First-principles data

Mo(C₂H₅)Br₃(ads) → Mo(C₂H₄)Br₃(ads) + H(ads) on the Mo(110) surface was studied in harmonic transition-state theory on rev-vdW-DF2 (remark: this method missed its lab check on barriers), where its log10(k_f/s⁻¹) at 200 °C equals 7.9, its log10(k_f/s⁻¹) at 300 °C equals 8.8, its log10(k_f/s⁻¹) at 400 °C equals 9.4 and its log10(k_rev/s⁻¹) at 300 °C, per site at unit coverages equals 0.6.
Within harmonic transition-state theory on r2SCAN+rVV10//rev-vdW-DF2, the reaction Ir(CH2CHCHCH2)(Cp)* + O* → Ir(CH2CHCCH2)(Cp)* + OH* on Ir(211) (remark: the same calculation in rev-vdW-DF2 missed its lab check on barriers; the barrier may be far too high, as the path may not begin at the reactant's lowest pose) is found to have a log10 of the forward rate constant in site⁻¹ s⁻¹ at 200 °C and unit coverages of -12.7, a log10 of the forward rate constant in site⁻¹ s⁻¹ at 300 °C and unit coverages of -8.0, a log10 of the forward rate constant in site⁻¹ s⁻¹ at 400 °C and unit coverages of -4.8 and a log10(k_rev/s⁻¹) at 300 °C, per site at unit coverages of -17.1.
the reaction Ni(tmeda)Cl2* + Si* → Ni(tmeda)Cl* + SiCl* on Si-terminated NiSi2(111) (tmeda: tetramethylethylenediamine) was studied in harmonic transition-state theory on optB88-vdW//rev-vdW-DF2 (remark: the same calculation in rev-vdW-DF2 missed its lab check on barriers; further bonds break past the saddle), where its log10 of the forward rate constant in site⁻¹ s⁻¹ at 200 °C and unit coverages equals 5.0, its log10 of the forward rate constant in site⁻¹ s⁻¹ at 300 °C and unit coverages equals 6.3, its log10 of the forward rate constant in site⁻¹ s⁻¹ at 400 °C and unit coverages equals 7.3 and its log10(k_rev/s⁻¹) at 300 °C, per site at unit coverages equals -3.2.
the reaction Al(CH3CH(CH2)CH3)(CH2CHCH2)* → Al(CH3CH(CH2)CH3)* + CH2CHCH2* on Al/Co-terminated CoAl(110) was studied in harmonic transition-state theory on rev-vdW-DF2 (remark: this method missed its lab check on barriers), where its log10(k_f/s⁻¹) at 200 °C equals 11.1, its log10(k_f/s⁻¹) at 300 °C equals 11.5, its log10(k_f/s⁻¹) at 400 °C equals 11.7 and its log10(k_rev/s⁻¹) at 300 °C, per site at unit coverages equals 8.9.
Within harmonic transition-state theory on optB88-vdW//rev-vdW-DF2, the reaction BBB* → B2* + B* on Al/Ir-terminated IrAl(110) (remark: the same calculation in rev-vdW-DF2 missed its lab check on barriers) is found to have a log10(k_f/s⁻¹) at 200 °C of 0.3, a log10(k_f/s⁻¹) at 300 °C of 2.5, a log10(k_f/s⁻¹) at 400 °C of 4.1 and a log10(k_rev/s⁻¹) at 300 °C, per site at unit coverages of 5.3.
Within harmonic transition-state theory on r2SCAN+rVV10//rev-vdW-DF2, the dissociation of adsorbed TiNI₃ into adsorbed TiNI₂ and I on the N/Ti-terminated TiN(100) surface (remark: the same calculation in rev-vdW-DF2 missed its lab check on barriers) is found to have a log10(k_f/s⁻¹) at 200 °C of 8.9, a log10(k_f/s⁻¹) at 300 °C of 9.5, a log10(k_f/s⁻¹) at 400 °C of 9.9 and a log10(k_rev/s⁻¹) at 300 °C, per site at unit coverages of 9.6.
Within harmonic transition-state theory on optB88-vdW//rev-vdW-DF2, loss of one Cl atom from adsorbed SiClF₂ to the surface, forming SiF₂* and Cl*, on Si-terminated TaSi₂(101̄2) (remark: the same calculation in rev-vdW-DF2 missed its lab check on barriers) is found to have a log10(k_f/s⁻¹) at 200 °C of 9.3, a log10(k_f/s⁻¹) at 300 °C of 9.9, a log10(k_f/s⁻¹) at 400 °C of 10.2 and a log10(k_rev/s⁻¹) at 300 °C, per site at unit coverages of 9.2.
Within harmonic transition-state theory on r2SCAN+rVV10//rev-vdW-DF2, BH₂N(C(CH₃)(NCH₃))(CH₃)* → Me-amd* + BH₂* on the Ru(0001) surface (Me-amd: N,N'-dimethylacetamidinate) (remark: the same calculation in rev-vdW-DF2 missed its lab check on barriers) is found to have a log10(k_f/s⁻¹) at 200 °C of 4.3, a log10(k_f/s⁻¹) at 300 °C of 6.1, a log10(k_f/s⁻¹) at 400 °C of 7.3, a log10(k_rev/s⁻¹) at 300 °C, per site at unit coverages of 8.8 and a common logarithm of the reaction probability per molecule striking the surface from the gas at 300 °C of 0.0.
Within harmonic transition-state theory on optB88-vdW//rev-vdW-DF2, the reaction SiHF* → SiH* + F* on Si-terminated tetragonal MoSi2(112) (remark: the same calculation in rev-vdW-DF2 missed its lab check on barriers; the surface itself rearranges) is found to have a log10(k_f/s⁻¹) at 200 °C of 6.0, a log10(k_f/s⁻¹) at 300 °C of 7.1, a log10(k_f/s⁻¹) at 400 °C of 7.9 and a log10(k_rev/s⁻¹) at 300 °C, per site at unit coverages of 4.9.
CHCHO(ads) → C₂H₂(ads) + O(ads) on the Co(0001) surface was studied in harmonic transition-state theory on rev-vdW-DF2 (remark: this method missed its lab check on barriers), where its log10(k_f/s⁻¹) at 200 °C equals 6.3, its log10(k_f/s⁻¹) at 300 °C equals 7.5, its log10(k_f/s⁻¹) at 400 °C equals 8.3 and its log10(k_rev/s⁻¹) at 300 °C, per site at unit coverages equals -1.7.
ligand loss from Ta(N(CH₃)₂)3* to give Ta(N(CH₃)₂)2* and N(CH₃)₂* on aluminum-terminated Al₃Ta(110) was studied in harmonic transition-state theory on rev-vdW-DF2 (remark: this method missed its lab check on barriers), where its log10(k_f/s⁻¹) at 200 °C equals 2.8, its log10(k_f/s⁻¹) at 300 °C equals 4.6, its log10(k_f/s⁻¹) at 400 °C equals 5.9 and its log10(k_rev/s⁻¹) at 300 °C, per site at unit coverages equals 2.3.
Within harmonic transition-state theory on r2SCAN+rVV10//rev-vdW-DF2, the reaction Cu(dmap)2* → Cu(CH3N(CH3)CH2CH(CH2)O)(dmap)* + H* on Al-terminated θ-CuAl2(001) precovered with 5.5 CH3 per nm² (1.83 nm² cell, dmap: 1-dimethylamino-2-propoxide) (remark: the same calculation in rev-vdW-DF2 missed its lab check on clean surfaces' barriers; the surface itself rearranges; the layer rearranges into a higher form than its reference, and a lower one may exist; may be too fast, as any rise to the separated fragments isn't counted) is found to have a log10(k_f/s⁻¹) at 200 °C of -3.3, a log10(k_f/s⁻¹) at 300 °C of -0.5, a log10(k_f/s⁻¹) at 400 °C of 1.5 and a log10 γ (reaction probability per gas-phase collision with the surface, no blocking by the layer, 300 °C) of 0.0.
the surface reaction SiN(C(CH₃)(NCH₃))(CH₃)(ads) → Me-amd(ads) + Si(ads) on Rh(111) (Me-amd: N,N'-dimethylacetamidinate) was studied in harmonic transition-state theory on r2SCAN+rVV10//rev-vdW-DF2 (remark: the same calculation in rev-vdW-DF2 missed its lab check on barriers; the slab's lower magnetic state isn't used), where its log10(k_f/s⁻¹) at 200 °C equals 8.3, its log10(k_f/s⁻¹) at 300 °C equals 9.1, its log10(k_f/s⁻¹) at 400 °C equals 9.6 and its log10(k_rev/s⁻¹) at 300 °C, per site at unit coverages equals 8.2.
the reaction O2* → 2 O* on Si-terminated MnP-type RhSi(011) (axes b < a < c) was studied in harmonic transition-state theory on optB88-vdW//rev-vdW-DF2 (remark: the same calculation in rev-vdW-DF2 missed its lab check on barriers; it probably has a faster way to split), where its log10(k_f/s⁻¹) at 200 °C equals 13.0, its log10(k_f/s⁻¹) at 300 °C equals 13.1, its log10(k_f/s⁻¹) at 400 °C equals 13.1, its log10(k_rev/s⁻¹) at 300 °C, per site at unit coverages equals -7.6 and its common logarithm of the reaction probability per molecule striking the surface from the gas at 300 °C equals 0.0.
SiHN(C(CH₃)(NCH(CH₃)₂))(CH(CH₃)₂)* → iPr-amd* + SiH* on the Co/Si-terminated CoSi(100) surface (iPr-amd: N,N'-diisopropylacetamidinate) was studied in harmonic transition-state theory on optB88-vdW//rev-vdW-DF2 (remark: the same calculation in rev-vdW-DF2 missed its lab check on barriers), where its log10(k_f/s⁻¹) at 200 °C equals 11.5, its log10(k_f/s⁻¹) at 300 °C equals 11.7, its log10(k_f/s⁻¹) at 400 °C equals 11.9 and its log10(k_rev/s⁻¹) at 300 °C, per site at unit coverages equals 8.6.
Within harmonic transition-state theory on optB88-vdW//rev-vdW-DF2, the reaction SiF3CH3* → CH3* + SiF3* on Ni/Si-terminated NiSi(111) (remark: the same calculation in rev-vdW-DF2 missed its lab check on barriers) is found to have a log10(k_f/s⁻¹) at 200 °C of -5.8, a log10(k_f/s⁻¹) at 300 °C of -2.8, a log10(k_f/s⁻¹) at 400 °C of -0.6, a log10(k_rev/s⁻¹) at 300 °C, per site at unit coverages of -10.5 and a common logarithm of the reaction probability per molecule striking the surface from the gas at 300 °C of -15.0.